YbPb [P4/mmm, #123] was studied in r²SCAN, where its electron-phonon resistivity at 300 K equals 15.0 micro-ohm cm.